When Ba4GeBr10 [I4/m] is calculated with AM05, the calculated bandgap is 3.13 eV.